DFT results

Nb2N [P-31m], interstitial F, another low site, F next to 6 Nb and 2 N, 2.17 Å from the nearest ideal Nb site
functional: DFT (r2SCAN)
minimum F-Nb distance: 2.30 Å
minimum F-N distance: 2.55 Å